First-principles data

1. MgCd2O3 (P3m1), (11-20) surface, 6.9 Å film: PBE calculated band gap 1.13 eV
2. orthorhombic ordered Ta0.5Nb0.5As (Imm2, #44), in-plane biaxial strain of +0.5%, (001)-oriented, i.e. {001} in the tetragonal setting: r2SCAN calculated gap between filled and empty levels 0.000 eV
3. Si2CGe (P3m1): PBE lattice constant a 3.486 Å, lattice constant c 11.80 Å, density 3.765 g/cm³, mean distance to the nearest neighbour 2.069 Å, shortest distance between two atoms 1.903 Å
4. trigonal ordered MgS0.875Se0.125 (P3m1, #156), neutral S vacancy (site 1 of 7), 48 atoms per supercell: PBEsol calculated widest gap near the Fermi level 2.006 eV, calculated gap between filled and empty levels 2.006 eV
5. Zn2SeTe (R3m), neutral Zn vacancy (next to 1 Se and 3 Te), 28-atom cell: PBEsol (remark: doubtful: the moment doesn't fit the electron count, so bands are partly filled on this k-mesh) calculated widest gap near the Fermi level 0.487 eV, calculated gap between filled and empty levels 0.000 eV; vs experimental value: undoped ZnSe0.5Te0.5 (alloy, F-43m): band gap = 2.3 eV
6. trigonal HfZr2N3 (P-3m1, #164): PBEsol formation energy -1.97 eV/atom
7. trigonal CaZn2AsSb (P3m1, #156): PW91 calculated band gap 0.00 eV
8. BiSb3Se2Te2S2, atomically thin sheet: HSE06@PBE ionization energy 5.36 eV
9. monoclinic Pb3Sn2Se3S2 (Cm, #8): r2SCAN mean distance from S to its 6 nearest neighbours 3.009 Å, mean distance from Se to its 6 nearest neighbours 3.065 Å
10. In3P2Sb (P3m1), (11-20) surface, 8.6 Å film: PET-MAD-S 1.6 (machine-learned potential) surface energy 0.54 J/m2
11. cubic B4PN3 (Pm-3m, #221): r2SCAN (remark: doubtful) density of states within about 0.4 eV of the Fermi level 0.261 states/eV per atom
12. Ba2Sr2Hf3ZrO12 (P4mm): LDA (remark: doubtful: it includes the strain energy of another functional's geometry) energy of mixing from BaSrHf2O6 and BaSrZr2O6 in the P4/mmm structure 0.134 meV/atom
13. trigonal SnSSe (P3m1, #156), atomically thin sheet, layer count 3: PBE0@PBE (remark: doubtful) ionization energy 6.75 eV
14. hexagonal InP (P63/mmc, #194), (10-10) face, 10.1 Å slab: PBE surface energy 0.55 J/m2; vs experimental value: InP (F-43m): surface energy = 0.86 J/m² (single crystal, (110) face, indentation bend fracture)
15. triclinic Li3Ga2AlS3O3 (P1, #1): PBEsol density 3.553 g/cm³, mean distance to the nearest neighbour 2.012 Å, lattice constant a 5.350 Å, lattice constant b 5.764 Å, lattice constant c 5.859 Å, mean distance from O to its 6 nearest neighbours 2.168 Å
16. β-MgPd3, (111) face, 4.5 Å slab: LDA density of states within about 0.2 eV of the Fermi level 0.979 states/eV per atom
17. wurtzite GaN (P63mc, #186): PBE lattice constant a 3.221 Å, lattice constant c 5.248 Å; vs experimental value: a = 3.18, c = 5.17 Å (hexagonal, 300 K)
18. GaInAsSb (R3m): revPBE density of states within about 0.2 eV of the Fermi level 0.102 states/eV per atom
19. tetragonal Ti2Cu (I4/mmm, #139), (100) face, 7.2 Å slab: r2SCAN surface energy 2.30 J/m2
20. trigonal TiSi3C4 (P3m1, #156), (11-20) face, 6.3 Å slab: HSE06 calculated band gap 1.88 eV
21. Fe2PCl (P4mm), sheet, 3 layers: r2SCAN+rVV10 (remark: doubtful) density of states within about 0.2 eV of the Fermi level 0.596 states/eV per atom
22. monoclinic HfPt3S3Se5 (Pm, #6), atomically thin sheet, 1 ML: HSE06 (remark: doubtful) electron affinity 4.47 eV
23. Mn2P (P-62m), (10-10) surface, 5.2 Å film: PBEsol net magnetic moment 1.61 μB/atom
24. cubic CuGaAl (F-43m, #216), neutral Cu vacancy, 24-atom supercell, referenced to the pure elements: PBE (remark: doubtful: it includes the strain energy of another functional's geometry) formation energy 0.90 eV